First-principles data

[r2SCAN] tetragonal Ca₂AgZn₃Ge₄ [No. 115]: reflectivity at 450 nm = 50 %, reflectivity at 550 nm = 46 %, reflectivity at 633 nm = 53 %, reflectivity at 650 nm = 54 %
[r2SCAN] orthorhombic Sc₂IrCuIn₄ [No. 38]: imaginary dielectric function ε2 (interband only) at 0.5 eV = 51, imaginary dielectric function ε2 (interband only) at 0.75 eV = 45, imaginary dielectric function ε2 (interband only) at 1 eV = 33, imaginary dielectric function ε2 (interband only) at 1.25 eV = 26, imaginary dielectric function ε2 (interband only) at 1.5 eV = 25, imaginary dielectric function ε2 (interband only) at 2 eV = 17
[r2SCAN] monoclinic Au₈GeSb₂ [No. 12]: absolute value of eQV_zz/h at the antimony nucleus = 44.4 MHz, frequency of the uppermost Sb NQR line = 12.4 MHz
[r2SCAN] orthorhombic Ni₄PdPt [No. 47]: shear modulus = 82.4 GPa, elastic modulus (E) = 219 GPa, Poisson's ratio (μ) = 0.33, theoretical density = 12.1 g/cc, B = 210 GPa, universal elastic anisotropy index = 0.81
[r2SCAN] hexagonal La₂Ir₇ [No. 194]: average volume per atom = 18.3 Å³/atom
[r2SCAN] monoclinic Ta₂RhPt₆ [No. 12]: λ_dip (reflectance) = 480 nm, dip reflectance = 54 %
[r2SCAN] RbH2PO3S [Cm]: electron effective mass along a direction 14° from [101̄] = 0.40 mₑ, effective mass of electrons in the plane perpendicular to that direction = 0.48 mₑ
[r2SCAN] monoclinic Ti₃NiBi [No. 11]: unscreened plasma frequency = 1.57 eV, square root of the mean-square Fermi velocity = 1.73 ×10⁵ m/s, ρ·λ = 37.7 ×10⁻¹⁶ Ω m², ħω_p,min = 1.11 eV, highest plasma frequency ωp in any direction = 2.10 eV, electrical resistivity times electron mean free path (ρ·λ) for transport along the best axis = 21.8 ×10⁻¹⁶ Ω m²
[r2SCAN+rVV10 shifted to the HSE06 gap] triclinic C₉H₁₀BrIO [No. 2]: static refractive index n(0) = 1.86, optical dielectric constant = 3.48, RI at 589 nm = 1.92, birefringence Δn at long wavelengths = 0.519, birefringence Δn at 589 nm = 0.600, νd = 19
[HSE06] cubic Co₂Pt₂O₇ [No. 227]: largest unsigned sphere-projected magnetic moment among cobalt sites = 2.41 Bohr magnetons, largest unsigned sphere-projected magnetic moment among oxygen sites = 0.40 Bohr magnetons, largest unsigned sphere-projected magnetic moment among platinum sites = 0.11 Bohr magnetons
[r2SCAN+U] Ba2CrTiO6 [I4/mmm]: absolute value of eQV_zz/h at the chromium nucleus = 24.1 MHz, frequency of the uppermost Cr NQR line = 12.0 MHz, main component Vzz of the EFG tensor at Ti = -3.35 ×10²¹ V/m², titanium electric field gradient (EFG) asymmetry parameter = 0.00, absolute value of eQV_zz/h at the titanium nucleus = 20.0 MHz, frequency of the uppermost Ti NQR line = 4.28 MHz
[r2SCAN] cubic LaPd₃Se₄ [No. 223]: main component Vzz of the EFG tensor at La = 0.00 ×10²¹ V/m², main component Vzz of the EFG tensor at Se = -27.3 ×10²¹ V/m², selenium electric field gradient (EFG) asymmetry parameter = 0.00